Crystal & Symmetry & System & Theory & Surface energy σ [J/m²] \\
\hline
BiF3-type praseodymium(III) hydride & - & (111) facet & r2SCAN meta-GGA & 0.59 \\
tetragonal BeCo$_2$ & I4/mcm, no. 140 & (111) facet & DFT (PBEsol) & 2.97 \\